First-principles data

Compound	Symmetry	System	Functional	Result
PbSn4	P-3m1, No. 164	at the lattice parameters of In4Pb	LDA	N(E) within ~0.2 eV of E_F 0.521 states/eV per atom
Zr3SSe2Te3	P3m1, No. 156	-	rev-vdW-DF2	N(E) within ~0.2 eV of E_F 0.267 states/eV per atom
Al2InBP4	Imm2, No. 44	-	r2SCAN	ρ 3.192 g/cc; average nearest-neighbor distance 2.175 Å; a-axis lattice constant 3.891 Å; unit-cell edge length b 12.47 Å; c-axis lattice parameter 6.506 Å; average nearest-neighbor distance at the 5-coordinate In site 2.631 Å
Ti2Hf2N	Cmmm, No. 65	-	PBEsol	N(E) within ~0.2 eV of E_F 0.723 states/eV per atom